| Compound | System | Functional | Remark | Result |
|---|---|---|---|---|
| aqueous-phase OH⁻ attack cleaving the B–O linkage of a B(OH)F-OSi(OH)₃ cluster representing borosilicate glass | 3 additional explicit water molecules, 1 M etchant, associative mechanism | PBE0-D3(BJ)/SMD//B3LYP-D4 | this method missed its lab check | Gibbs energy of the reactant complex relative to the separated reactants (25 °C) -35.4 kJ/mol; Gibbs energy of the first transition state relative to the separated reactants (B-O forms and H transfer, 25 °C) -11.2 kJ/mol; Gibbs energy of the intermediate relative to the separated reactants (adduct, 25 °C) -66.6 kJ/mol; Gibbs energy of the second transition state relative to the separated reactants (B-O breaks, 25 °C) -1.8 kJ/mol; Gibbs energy of the product complex relative to the separated reactants (25 °C) -57.6 kJ/mol |
| aqueous Si(OH)₃-OSi(OH)₃ + HCl reaction (Si–O cleavage, SiO₂ cluster model) | extra explicit H2O: 3, etchant: 1 mol/L, preassociated, mechanism: associative | ωB97M-V/C-PCM//B3LYP-D4 | this method missed its lab check | Gibbs energy of the reactant complex relative to the separated reactants (25 °C) -0.8 kJ/mol; Gibbs energy of the first transition state relative to the separated reactants (Si-Cl forms and 2 H transfers, 25 °C) 59.9 kJ/mol; Gibbs energy of the intermediate relative to the separated reactants (adduct, 25 °C) 59.0 kJ/mol; Gibbs energy of the second transition state relative to the separated reactants (Si-O breaks, 25 °C) 75.8 kJ/mol; Gibbs energy of the product complex relative to the separated reactants (25 °C) 52.8 kJ/mol |
| aqueous cleavage of the Si-C bond of Si(OH)3-C≡CH (a cluster model of a low-k film, as made or after a plasma) by acid hydrolysis with H3O⁺ | 3 additional explicit water molecules, 1 M etchant, associative mechanism | DLPNO-CCSD(T)/CBS//B3LYP-D4 plus ωB97M-V/SMD solvation | this method missed its lab check; probably too high, as the hydronium must stay beside the bond | Gibbs energy of the reactant complex relative to the separated reactants (25 °C) 33.4 kJ/mol; Gibbs energy of the first transition state relative to the separated reactants (Si-O forms, 25 °C) 83.7 kJ/mol; Gibbs energy of the intermediate relative to the separated reactants (adduct, 25 °C) 78.7 kJ/mol; Gibbs energy of the second transition state relative to the separated reactants (Si-C breaks and 3 H transfers, 25 °C) 161.9 kJ/mol; Gibbs energy of the product complex relative to the separated reactants (25 °C) -23.2 kJ/mol |
| wet chemical oxidation of the Si-Ge bond in SiGe (cluster model SiH₂F-GeH₃) by aqueous H₂O₂ | stepwise oxidation mechanism, 3 additional explicit waters, etchant concentration 1 mol/L | DLPNO-CCSD(T)/CBS//B3LYP-D4 plus ωB97M-V/SMD solvation | this method missed its lab check | Gibbs energy of the reactant complex relative to the separated reactants (25 °C) 28.7 kJ/mol; Gibbs energy of the first transition state relative to the separated reactants (Si-O forms and 2 H transfers, 25 °C) 63.7 kJ/mol; Gibbs energy of the intermediate relative to the separated reactants (adduct, 25 °C) 57.1 kJ/mol; Gibbs energy of the second transition state relative to the separated reactants (Ge-O forms, Si-Ge breaks, O-O breaks and 2 H transfers, 25 °C) 84.6 kJ/mol; Gibbs energy of the product complex relative to the separated reactants (25 °C) -441.8 kJ/mol |
| Si–Ge oxidation by ClO⁻(aq) in SiGe modeled as the Si(GeH₃)(OH)₂-GeH₃ cluster | stepwise oxidation mechanism, 3 additional explicit waters, etchant concentration 1 mol/L | r2SCAN-D4/SMD//B3LYP-D4 | this method missed its lab check | Gibbs energy of the reactant complex relative to the separated reactants (25 °C) 6.7 kJ/mol; Gibbs energy of the intermediate relative to the separated reactants (adduct, 25 °C) 20.6 kJ/mol; Gibbs energy of the second transition state relative to the separated reactants (Ge-O forms, Si-Ge breaks and O-Cl breaks, 25 °C) 17.0 kJ/mol; Gibbs energy of the product complex relative to the separated reactants (25 °C) -433.7 kJ/mol |
| H₃O⁺-assisted hydrolysis of Sn(OH)₃–OSn(OH)₃ (a cluster mimicking SnO₂) at the Sn–O bond in water | no further explicit waters, etchant at 1 mol/L, hydrolysis | ωB97M-V/C-PCM//B3LYP-D4 | this method missed its lab check; includes the metal's uptake of water; the metal may hold too few waters; with so few waters the separated reactants lie too high, so the etchant seems too reactive; forms with a further bridge, which can be much lower, were left out | Gibbs energy of the reactant complex relative to the separated reactants (25 °C) -73.4 kJ/mol; Gibbs energy of the transition state relative to the separated reactants (Sn-O breaks and H transfer, 25 °C) -14.0 kJ/mol; Gibbs energy of the product complex relative to the separated reactants (25 °C) -4.4 kJ/mol |
| ethylenediamine-assisted Si–O hydrolysis step in the aqueous etching of SiO₂ (modeled by the Si(OSiH₃)(OH)₂-OSiH₃ cluster) | 3 additional explicit water molecules, 1 M etchant, associative mechanism | LC-ωPBE-D3(BJ)/SMD//B3LYP-D4 | this method missed its lab check | Gibbs energy of the reactant complex relative to the separated reactants (25 °C) -5.5 kJ/mol; Gibbs energy of the first transition state relative to the separated reactants (Si-O forms and 2 H transfers, 25 °C) 46.3 kJ/mol; Gibbs energy of the intermediate relative to the separated reactants (adduct, 25 °C) 21.7 kJ/mol; Gibbs energy of the second transition state relative to the separated reactants (Si-O breaks, 25 °C) 52.7 kJ/mol; Gibbs energy of the product complex relative to the separated reactants (25 °C) 6.4 kJ/mol |
| Si nitride Si-N scission by H₃PO₄ (Si(NHSiH₃)₂(NH₂)-NH₂ cluster, aqueous phase) | 3 additional explicit water molecules, 1 M etchant, associative mechanism | ωB97M-V/SMD//B3LYP-D4 | this method missed its lab check | Gibbs energy of the reactant complex relative to the separated reactants (25 °C) -1.1 kJ/mol; Gibbs energy of the first transition state relative to the separated reactants (Si-O forms and H transfer, 25 °C) 17.2 kJ/mol; Gibbs energy of the intermediate relative to the separated reactants (adduct, 25 °C) -46.4 kJ/mol; Gibbs energy of the second transition state relative to the separated reactants (Si-N breaks, 25 °C) -33.9 kJ/mol; Gibbs energy of the product complex relative to the separated reactants (25 °C) -110.5 kJ/mol |
| Si–Si scission by OH⁻(aq) at Si(OH)-Si in a Si(111) cluster model (corner site, H-terminated Si10 cage) | 3 additional explicit water molecules, 1 M etchant, direct pathway without adduct formation | ωB97M-V/C-PCM//B3LYP-D4 | this method missed its lab check | Gibbs energy of the reactant complex relative to the separated reactants (25 °C) -21.6 kJ/mol; Gibbs energy of the first transition state relative to the separated reactants (Si-O forms, Si-Si breaks and H transfer, 25 °C) 61.5 kJ/mol; Gibbs energy of the intermediate relative to the separated reactants (with the bond broken and a new group on the center, 25 °C) -9.0 kJ/mol; Gibbs energy of the second transition state relative to the separated reactants (H transfer, 25 °C) 4.2 kJ/mol; Gibbs energy of the product complex relative to the separated reactants (25 °C) -83.5 kJ/mol |
| aqueous cleavage of the Ge-N bond of Ge(OH)3-NHGeH3 (a cluster model of germanium oxynitride) by HCl | extra explicit H2O: 3, etchant: 1 mol/L, preassociated, mechanism: associative | ωB97M-V/C-PCM//B3LYP-D4 | this method missed its lab check | Gibbs energy of the reactant complex relative to the separated reactants (25 °C) -20.8 kJ/mol; Gibbs energy of the first transition state relative to the separated reactants (Ge-Cl forms, 25 °C) -23.5 kJ/mol; Gibbs energy of the intermediate relative to the separated reactants (adduct, 25 °C) -33.3 kJ/mol; Gibbs energy of the second transition state relative to the separated reactants (Ge-N breaks, 25 °C) 9.7 kJ/mol; Gibbs energy of the product complex relative to the separated reactants (25 °C) -35.6 kJ/mol |
| wet chemical oxidation of the Ge-Si bond in SiGe (cluster model GeH(SiH₃)₂-SiH₃) by aqueous H₂O₂ | 3 extra explicit waters, c(etchant) = 1 mol/L, oxidation in one step | PBE0-D3(BJ)/SMD//B3LYP-D4 | this method missed its lab check | Gibbs energy of the reactant complex relative to the separated reactants (25 °C) 32.0 kJ/mol; Gibbs energy of the transition state relative to the separated reactants (Ge-O forms, Si-O forms, Ge-Si breaks, O-O breaks and 4 H transfers, 25 °C) 115.2 kJ/mol; Gibbs energy of the product complex relative to the separated reactants (25 °C) -371.3 kJ/mol |
| Ge–O bond cleavage in GeH(GeH₃)₂–OH (germanium cluster model) by H₃PO₄ in aqueous solution | 3 additional explicit water molecules, 1 M etchant, associative mechanism | ωB97M-V/SMD//B3LYP-D4 | this method missed its lab check | Gibbs energy of the reactant complex relative to the separated reactants (25 °C) 13.9 kJ/mol; Gibbs energy of the intermediate relative to the separated reactants (adduct, 25 °C) 5.5 kJ/mol; Gibbs energy of the product complex relative to the separated reactants (25 °C) -5.5 kJ/mol |